First-principles data

formula & symmetry & case & method & remark & result \\
\hline
tetragonal ZrPt$_{4}$Au$_{4}$ & I4/mmm & +2.25% [100]/[001] shear strain & r²SCAN & - & density of states within about 0.2 eV of the Fermi energy 0.247 states/eV per atom; energy difference ΔE with respect to the unstrained lattice 1.729 meV per atom; stress in shear 1.462 GPa \\
tetragonal Ru$_{2}$PtNiAl$_{4}$ & P4mm & - & mTASK & - & density of states within about 0.2 eV of the Fermi energy 0.336 states/eV per atom \\
monoclinic Ge$_{3}$Si$_{2}$C & Cm & - & optB88-vdW & - & density of states within about 0.2 eV of the Fermi energy 0.076 states/eV per atom \\
TiSn2S6 & P-31m & - & LDA (VWN) & - & density of states within about 0.2 eV of the Fermi energy 0.150 states/eV per atom \\
rhombohedral Zr$_{3}$MoSe$_{6}$ & R-3 & - & r²SCAN & - & density of states within about 0.2 eV of the Fermi energy 0.437 states/eV per atom; spin polarisation of the electronic states near the Fermi level 5.16 %; highest spin moment of any atom 1.645 μ_B \\
CrAu5As & P4/mmm & - & PBEsol & not the ground state & density of states within about 0.2 eV of the Fermi energy 0.513 states/eV per atom; spin polarisation of the electronic states near the Fermi level 16.65 %; highest spin moment of any atom 3.601 μ_B; orbital part of the moment on the most strongly magnetic element -0.033 μ_B \\
L12 AlCo$_{3}$ & - & - & HLE17 & - & density of states within about 0.2 eV of the Fermi energy 0.605 states/eV per atom; average band velocity magnitude at E$_{F}$ 3.131 10⁵ m/s; spin polarisation of the electronic states near the Fermi level -44.76 %; highest spin moment of any atom 1.467 μ_B \\
cubic UNi$_{2}$In & Fm-3m & - & r2SCAN+SOC & - & density of states within about 0.2 eV of the Fermi energy 1.310 states/eV per atom \\
tetragonal Sr$_{2}$Zn$_{3}$Ga$_{4}$Sn & P-4m2 & - & mBEEF & - & density of states within about 0.2 eV of the Fermi energy 0.331 states/eV per atom \\
trigonal ordered Zr$_{0.75}$Ti$_{0.25}$As & P3m1 & at 7.5 gigapascals & r2SCAN+SOC & - & density of states within about 0.2 eV of the Fermi energy 0.321 states/eV per atom \\
MAX-phase Zr$_{2}$GaC & - & - & SCAN & - & density of states within about 0.2 eV of the Fermi energy 0.318 states/eV per atom \\
tetragonal Mg$_{4}$LaAl$_{3}$ & P4/mmm & (100)-plane biaxial strain: -2% & r²SCAN & - & density of states within about 0.2 eV of the Fermi energy 0.336 states/eV per atom; energy difference ΔE with respect to the unstrained lattice 6.195 meV per atom; mean in-plane stress σ$_{∥}$ (positive = tensile) -2.139 GPa \\
tetragonal Ag$_{5}$Cu$_{4}$ & I4/mmm & - & PBEsol & - & density of states within about 0.2 eV of the Fermi energy 0.299 states/eV per atom \\
tetragonal ruthenium dioxide & P4$_{2}$/mnm & +3% [110]/[001] shear strain & TPSS & - & density of states within about 0.2 eV of the Fermi energy 0.535 states/eV per atom \\
TaS2 & R-3m & +1.2% uniaxial strain along [11-20] & rev-vdW-DF2 & - & density of states within about 0.2 eV of the Fermi energy 0.519 states/eV per atom; energy difference ΔE with respect to the unstrained lattice 1.310 meV per atom; uniaxial stress (+ tensile, − compressive) 1.826 GPa \\
hexagonal nickel germanide & P6$_{3}$/mmc & - & HSE06 & - & density of states within about 0.2 eV of the Fermi energy 0.346 states/eV per atom; average band velocity magnitude at E$_{F}$ 9.653 10⁵ m/s \\
RhCu2Al4 & Cmmm & - & BEEF-vdW & - & density of states within about 0.2 eV of the Fermi energy 0.258 states/eV per atom; isotropic shear modulus μ (Hill approximation) 76.44 GPa; polycrystalline Young's modulus (Hill) 190.2 GPa; Poisson's ratio (Hill) 0.244; polycrystalline longitudinal elastic wave velocity v$_{l}$ 6.445 km s⁻¹; speed of sound (shear waves, polycrystal) 3.748 km s⁻¹ \\
tetragonal Zr$_{8}$Rh & I4/mmm & lattice fixed to that of Nb$_{8}$Rh & PBEsol & - & density of states within about 0.2 eV of the Fermi energy 1.175 states/eV per atom \\
rhombohedral Sc$_{4}$AuAg$_{2}$Cd & R-3m & - & SG4 & - & density of states within about 0.2 eV of the Fermi energy 0.877 states/eV per atom \\
hexagonal AuGaO$_{2}$ & P6$_{3}$/mmc & - & WC & - & density of states within about 0.2 eV of the Fermi energy 0.108 states/eV per atom \\
Bi2Te3-type In2Te3 & R-3m & - & rev-vdW-DF2 & - & density of states within about 0.2 eV of the Fermi energy 0.292 states/eV per atom \\
YFe2Al2 & I4/mmm & - & vdW-DF-cx & - & density of states within about 0.2 eV of the Fermi energy 1.052 states/eV per atom; spin polarisation of the electronic states near the Fermi level -36.18 %; highest spin moment of any atom 0.661 μ_B \\
orthorhombic SrYMg$_{4}$Pt$_{2}$ & Amm2 & +2% uniaxial strain parallel to [100] & BEEF-vdW & - & density of states within about 0.2 eV of the Fermi energy 0.572 states/eV per atom \\
rhombohedral Nb$_{4}$W$_{2}$PtCu & R-3m & - & LDA & - & density of states within about 0.2 eV of the Fermi energy 1.051 states/eV per atom \\